First-principles data

Q: What does PBEsol give for Sc3GaO (Pm-3m)?
A: The isotropic Poisson ratio (VRH) is 0.231, the aggregate compressional wave velocity V_P is 6.825 km s⁻¹, the transverse elastic wave velocity in the polycrystal is 4.037 km s⁻¹ and the θ_D from the mean sound velocity is 529.2 K.

Task: estimate the r2SCAN result for NaLaRuH6 (F-43m).
Answer: E_form -0.60 eV per atom

Task: estimate the PET-OMAD-S (machine-learned potential) result for BiGaO3 (R3c).
Answer: Hill shear modulus 45.02 GPa, Hill Young's modulus E_H 120.0 GPa, elastic tensor component C11 240.1 GPa, elastic tensor component C12 128.7 GPa, elastic tensor component C13 54.00 GPa and elastic tensor component C33 165.9 GPa

Q: What does mBJ give for Tl2SnMg2Te4 (C2/m)?
A: The calculated E_g (direct) is 1.566 eV.